First-principles data

## reaction Ru(dmbd)(CO)3* → Ru(CH3C(CH)C(CH2)CH3)(CO)3* + H* on Ru(10-15) precovered with 1.2 dmbd per nm², 1.69 nm² cell, dmbd: 2,3-dimethylbutadiene
rev-vdW-DF2 results
remark: this method missed its lab check on clean surfaces' barriers
energy of the transition state relative to the gas-phase reactant: -3.65 eV

## loss of one H atom from adsorbed Rh(CH2CHCH2)3 to the Rh(211) surface, leaving Rh(CH2CHCH2)2(CH2CHCH)* and H*, at a hydrogen precoverage of 11.2 atoms per nm², 1.78 nm² surface supercell
r²SCAN+rVV10//rev-vdW-DF2 results
remark: the same calculation in rev-vdW-DF2 missed its lab check on clean surfaces' barriers; any barrier to entering the layer is left out; only an estimate, as no saddle converged; the slab's lower magnetic state isn't used
energy of the transition state relative to the gas-phase reactant: -2.96 eV

## the reaction MoCp(CO)2(NO)* → Mo(CO)2(NO)* + (Cp)* on Mo(110) precovered with 11.4 O per nm², 1.75 nm² cell
r²SCAN+rVV10//rev-vdW-DF2 results
remark: the same calculation in rev-vdW-DF2 missed its lab check on clean surfaces' barriers; the layer has a lower arrangement that the search missed; the layer rearranges into a higher form than its reference, and a lower one may exist
energy of the transition state relative to the gas-phase reactant: -0.01 eV

## the reaction IrCp(CO)2* → IrCp(CO)* + CO* on Ir(111) precovered with 1.9 (Cp) per nm², 1.61 nm² cell
rev-vdW-DF2 results
remark: this method missed its lab check on clean surfaces' barriers; the layer has a lower arrangement that the search missed
energy of the transition state relative to the gas-phase reactant: -2.96 eV
energy of the transition state less that on the clean surface, both relative to the gas: 0.27 eV